DFT results

freestanding (110)-oriented film of GeO2 in the α-PbO2 structure (Pbcn, 8 cation layers thick), pristine surface, indexed using lattice parameters 4.3, 5.3 and 4.8 Å | r2SCAN+rVV10 (remark: not checked against measurements) | surface stress along the 4.77 Å cell edge (tensile positive) -3.00 N/m | in-plane surface stress normal to the 4.77 Å lattice vector (positive = tensile) -2.55 N/m | shear surface stress abs(f_12) (axis 1 along the 4.77 Å lattice vector) 0.00 N/m